Computed values

the reaction Ni(iPr-amd)2(g) + Al(CH3CH(CH2)CH3)3(g) → NiAl(s) + 2 CH3CH(CH3)NC(CH3)NC(CH3)CH3(g) + 3 CH3C(CH2)CH3(g) + 5/2 H2(g), iPr-amd: N,N'-diisopropylacetamidinate by r²SCAN+rVV10//rev-vdW-DF2 (remark: this method missed its lab check, putting depositions too far uphill) -> electronic contribution to the reaction energy 2.05 eV, reaction free energy ΔG(T = 200 °C, pi = 1 bar for each gas) -2.84 eV, reaction free energy ΔG(T = 300 °C, pi = 1 bar for each gas) -3.70 eV, reaction free energy ΔG(T = 400 °C, pi = 1 bar for each gas) -4.56 eV
gas-phase dissociative electron attachment e⁻ + Ta(NtBu)Cl → TaCl⁻ + NtBu by CCSD(T)//ωB97X-D3(BJ) (remark: not checked against measurements; includes a large, rough spin-orbit shift) -> 0 K thermochemical limit for the reaction 4.90 eV
alpha-Al₂O₃ [R3̄c], carbon interstitial defect (Cᵢ), charge-state-specific ground-state geometry by DFT-HSE06 (remark: a doubtful state; the supercell may bias an open shell's anisotropy; not checked against measurements) -> formation energy change ΔE_form at the VBM for defect charge -1 and a -1.5% hydrostatic change in cell volume 306 meV, formation energy change ΔE_form at the VBM for defect charge -1 and a +1.5% hydrostatic change in cell volume -312 meV, formation enthalpy change of the defect in charge state -1 with -2% equibiaxial strain in the (001) plane, Fermi energy at the valence-band edge 709 meV, formation enthalpy change of the defect in charge state -1 with +2% equibiaxial strain in the (001) plane, Fermi energy at the valence-band edge -1001 meV, change in defect formation energy at -1% strain under uniaxial stress along [100] for charge state -1, most favorable orientation, Fermi level at the VBM 70 meV, change in defect formation energy at +1% strain under uniaxial stress along [100] for charge state -1, most favorable orientation, Fermi level at the VBM -227 meV
hydrogen adatom layer on the aluminum-terminated Ni₂Al₃(101̄1) surface, cell cross-section 1.21 nm^2 by rev-vdW-DF2 (remark: not checked against measurements; the surface itself rearranges) -> average formation energy per adsorbate at a coverage of 14.9 nm⁻², relative to gas-phase H₂ -0.12 eV, average formation energy per adsorbate at a coverage of 16.5 nm⁻², relative to gas-phase H₂ -0.10 eV, average formation energy per adsorbate at a coverage of 20.7 nm⁻², relative to gas-phase H₂ -0.06 eV